## A15 Nb3Si in Pm-3n, No. 223, Sn_Nb, 1-in-24 replacement
r²SCAN results
substitution energy: 0.6 eV

## Hf4Zr3C2N5 in P1, No. 1, neutral V_Hf (site 1 of 4), simulation box of 42 atoms
HSE06 results
density of states within about 0.4 eV of the Fermi level: 0.181 states/eV per atom

## MgZn2Te3 in I-4m2, No. 119, (100) slab, d_slab = 4.4 Å
WC results
calculated band gap: 2.3 eV

## Mn4Co3Ni in P4/mmm, No. 123, neutral Ni_Mn (next to 4 Co and 4 Ni), simulation box of 32 atoms
r²SCAN results
density of states within about 0.4 eV of the Fermi level: 0.659 states/eV per atom
spin polarisation near the Fermi level: 45.08 %
net spin moment of the cell: 67.32 μB
largest spin moment on one atom: 3.488 μB